DFT results

compound; system; theory; remark; core-level Si 2p3/2 binding energy (from the vacuum level of the adsorbate-free surface, calibrated to one measured line) [eV]; core-level Si 2p3/2 binding-energy shift (relative to the substrate's own line) [eV]
bare (0001) β-Si3N4; "surface Si atom (bonded to 3 N, and to F of the adsorbate; 0.4 Å below the adsorbate-free surface's top heavy atom) beside intact adsorbed octafluorocyclobutane, θ = 0.67 nm⁻²"; PBEsol ΔSCF on r2SCAN+rVV10 geometries; "its lab check passed, but had no case like this; the surface is metastable, as it has a lower form; at best metastable, as a reacted form is lower"; 107.44; 0.71